Calculations on CdSn4S5 (space group I4/mmm) with PBEsol yield a formation energy per atom of -0.46 eV per atom. Calculations on C4H12F4O2S2Sn2 (space group P-1) (at 6 GPa) with r2SCAN+D3(BJ) yield a calculated direct band gap of 4.180 eV. With r2SCAN, we obtain for Ta2Si3 (space group C2/m) a DOS within ~0.2 eV of EF of 0.202 states/eV per atom. With r2SCAN+rVV10, we obtain for Ir5Ni (space group P4/mmm) (on the lattice of Ir5Pt) a DOS within ~0.2 eV of EF of 1.105 states/eV per atom. With rVV10, we obtain for C6H6N2O2Te (space group P-1) (at 1.5 GPa) (remark: doubtful) a hole conductivity effective mass (directional harmonic mean) of 1.904 mₑ. With HSE06, we obtain for TaW3Cu2 (space group Cmmm) (+1.5% uniaxial strain along [010]) a volume of 15.1 Å3/atom. With G0W0+BSE, we obtain for Pb2ZrSnO6 (space group P4/mmm) a spectral reflectance at 589 nm of 20.80 % and a real part of the complex refractive index at 589 nm of 2.677. With HSE06, we obtain for Mg5S4Te (space group I-4) a calculated VBM–CBM gap of 3.86 eV. Calculations on FeCoNi6 (space group Cmcm) (-0.5% biaxial strain in the (010) plane) with PBEsol yield a d_max from Ni to its first coordination shell of 2.477 angstrom and an out-of-plane strain ε⊥ for the (010) orientation of 0.587 %. With MACE-MPA-0 (machine-learned potential), we obtain for MgZn3Hf4N8 (space group C2) a volume of 13.9 Å3/atom. With HSE06, we obtain for lithium metaaluminate (space group P6_3/mmc) (at 8 GPa) a CBM effective mass of 0.52 mₑ. Calculations on TaMnAl2 (space group P4/mmm) with HSE06 (remark: doubtful: it relaxed to a cell whose proportions differ from the given one's by over 8%) yield a wavenumber of the lowest-lying optical phonon at the Brillouin zone centre (negative if imaginary) of 120.9 cm^-1.